Computed values

With DFT-r2SCAN, we obtain for Sc2CdO4 (space group Fd-3m, no. 227) a total magnetic moment per atom of 0.00 μ_B/atom.
With r2SCANh, we obtain for La2Ca3BaSb2O12 (space group P1, no. 1) a calculated smallest direct gap of 5.76 eV, a ρ of 5.73 g/cm³ and an E_compound − E_competing phases of 5 meV/atom.
With DFT-r2SCAN, we obtain for spinel CdIn2O4 (space group Fd-3m) a formation energy per atom of -1.70 eV/atom.
Calculations on SrMg4Ge3 (space group P4/mmm) with DFT-r2SCAN yield a total magnetic moment per atom of 0.00 μ_B/atom.
Calculations on LaCa2N (space group R-3m, no. 166) with DFT-r2SCAN yield a total magnetic moment per atom of 0.00 μ_B/atom.
Calculations on Ba2Ge2Te5 (space group Pna2_1, no. 33) with at 0 K, r2SCAN+rVV10 yield a max. clamped EO coefficient r_ij of 8.03 pm/V, a largest n³r at constant strain of 249.1 pm/V and a clamped (n³r/ε)_max with ε along the field of 18.19 pm/V.
With Meep, on PBEsol, we obtain for Nb7BaO9 (space group P4/mmm, no. 123) (gap: HSE06, wavelength: 365, period: 100, width: 30, height: 150) a polarization extinction ratio (PER) of the wire grid at 365 nm of 17.8 dB and an optical transmission through the wire-grid polarizer (WGP) at 365 nm of 63 %.
Calculations on Ca2V3O8 (space group C2/m) with r2SCAN+U, with HSE06's ε∞ yield an ε(0) of 20.7.
Calculations on chalcopyrite GaCuTe2 with strained cells' levels (r2SCAN, without spin-orbit coupling) yield a CBM deformation potential E_def of 7.1 eV.
With r2SCAN+U, by a search for non-collinear orders, we obtain for Ni4MgO8 (space group R-3m, no. 166) a net magnetisation with non-collinear spins allowed of 0.00 μB per formula unit.
Calculations on Bi4Hf5 (space group I4/m, no. 87) with r2SCAN+rVV10 yield an atomic volume of 25.8 Å³ per atom.
With DFT-r2SCAN, we obtain for Ni5K2Si4 (space group C2/m, no. 12) a total magnetic moment per atom of 0.00 μ_B/atom.
Calculations on Cs2SnP2 (space group Ibam) (gap: HSE06, wavelength: 589, thickness: 500) with r2SCAN with independent particles and HSE06's gap, at long wavelengths yield a long-wavelength refractive index (IPA) of 2.40 and a static birefringence Δn (IPA) of 0.269.
With DD-RSH-CAM with spin-orbit coupling, we obtain for Zn2HgSe3 (space group Cc, no. 9) a calculated E_gap of 1.70 eV.
Calculations on Bi2Ge2Se5 (space group P-3m1) with HSEsol yield an atomic volume of 25.4 Å³ per atom.
Calculations on α-Zn2BaAs2 (space group Pnma, no. 62) with an independent-particle absorption spectrum (r2SCAN, shifted to HSE06's gap) yield a calculated absorption onset offset E_onset − E_g of 0.73 eV, a double refraction for 589 nm light of 0.451 and a refractive index at 589 nm of 4.17.
Calculations on BeAl2Te4 (space group I-4) with DFT-r2SCAN yield a r2SCAN electron-phonon coupling constant λ at a doping of 0.1 holes per atom of 0.45, a logarithmic average frequency of the Eliashberg function α²F(ω) from r2SCAN with 0.1 doped holes per atom of 10.1 meV, a superconducting critical temperature T_c at a hole doping of 0.1 per atom (anisotropic theory, r2SCAN) of 0.7 K and a SC transition temperature (r2SCAN, hole-doped, 0.1 h⁺/atom) of 0.6 K.
With DFT-r2SCAN, we obtain for the (111) surface of Zr2MoSi2 (space group P4/mbm) an E_surf of 2.29 J m-2.
With r2SCAN+rVV10, we obtain for BiScO4 (space group P2/c) an integrated intensity of the strongest infrared band of 1067 km/mol per formula unit, a total IR intensity per unit volume of 82.11 km/mol per Å³, a strength of the most intense infrared absorption line normalised to the summed strength of all lines of 17 % and a frequency of the highest optical mode at q = 0 neglecting LO–TO splitting of 679 cm^-1.
Calculations on Ga4Se3S (space group P2_1/m, no. 11) (temperature: 600, bands: hse06, carriers: holes, doping: 19) with AMSET without the carriers' screening of phonons (r2SCAN's bands fitted to HSE06's, with spin-orbit coupling) yield a hole POP scattering rate at 600 K (undoped crystal) of 108.3 per ps and a p-type Seebeck coefficient S (10¹⁹ cm⁻³, 600 K, AMSET) of 349 μV/K.
With DFT-r2SCAN, we obtain for the (111) facet of antifluorite Na2O an IP of 3.16 eV.
With DFT-r2SCAN, we obtain for Cu3Sc2Si (space group P6_3/mmc, no. 194) an atomic volume of 14.7 Å³ per atom.
Calculations on GaCd2AgS4 (space group I-42m, no. 121) (bands: hse06, direction: fastest, kelvin: 300, field: 100, length: 50, height: 1.02) with ensemble Monte Carlo (on r2SCAN's valleys corrected by HSE06, with an input set by hand) (remark: with an input chosen by hand) yield a peak electron drift velocity of 1.82 10⁷ cm/s, a drop in electron drift velocity from its peak to its value at twice the peak field of 35 %, an electron drift velocity at 100 kV/cm of 1.29 10⁷ cm/s and an average electron transit velocity for the first 50 nm traveled in a 100 kV/cm field of 2.45 10⁷ cm/s.
Calculations on CoNa2GeO4 (space group Pmn2_1, no. 31) with r2SCAN+U, with HSE06's ε∞ yield a largest squared coupling factor of the longitudinal thickness mode of 12.1 %, a maximum longitudinal piezoelectric voltage coefficient of 212.5 mV m/N, a (e31,f²/ε)_max of 17.8 GPa and a maximum thickness-shear electromechanical coupling coefficient k² of 21.0 %.
With G0W0@r2SCAN (with r2SCAN's spin-orbit coupling added), we obtain for Mg2AsN3 (space group Cmc2_1, no. 36) a minimum vertical band gap from one-shot GW with spin-orbit coupling of 4.76 eV and a calculated G0W0+SOC direct–fundamental gap difference of 0.10 eV.
With DFT-r2SCAN, we obtain for VCa5N5 (space group Pbcm, no. 57) a shear modulus G of 55 GPa and an elastic modulus (E) of 141 GPa.
With DFT-HSE06, we obtain for Ta2HgO6 (space group Pbcn, no. 60) a calculated E_gap of 3.72 eV.
With Boltzmann equation in the hybrid HSE06+D3, we obtain for AlSe (space group R3m) (temperature: 300) (remark: relaxed again to a volume 8% smaller than its try's) a HSE06-BTE ⟨κ_l⟩ at 300 K of 21.69 W/mK, a LTC in the most thermally resistive direction at 300 K from the phonon Boltzmann equation at the HSE06 level of 2.57 W/mK, an anisotropy factor κ_lat(max)/κ_lat(min) at T = 300 K from the BTE with the HSE06 hybrid functional of 12.15, a HSE06-BTE average phonon linewidth normalized by frequency at 300 K of 0.63 % and a fractional contribution of the wave-like channel to κ_ph at T = 300 K (BTE, HSE06 force constants) of 0.15 %.
Calculations on BeHgS2 (space group Pna2_1, no. 33) with r2SCAN+rVV10 yield a total magnetic moment per atom of 0.00 μ_B/atom.
With rev-vdW-DF2, we obtain for Al2Mg2TeSe4 (space group P-3m1, no. 164) a total magnetic moment per atom of 0.00 μ_B/atom.
Calculations on cation-ordered wurtzite WZn3N4 with DFT-r2SCAN yield a calculated smallest direct gap of 3.18 eV.
With DFT-r2SCAN, we obtain for NbO5As (space group P4/n, no. 85) an atomic volume of 12.6 Å³ per atom.